BaSrZr2O6 in Imm2, at 8 GPa
functional: PET-OMat-S (machine-learned potential)
volume: 14.0 Å³/atom

In2GaP2As in P3m1
functional: r2SCAN meta-GGA
formation energy: -0.40 eV/atom

monoclinic SiGe in #6, uniaxial strain ∥ [010]: +1.6%
functional: optB86b-vdW
energy relative to the unstrained cell: 2.448 meV/atom
uniaxial stress, positive in tension: 2.221 GPa

orthorhombic W5MoN6 (tungsten molybdenum nitride) in #44, biaxially strained by +3% in the (001) plane
functional: DFT (PBEsol)
volume: 10.5 Å³/atom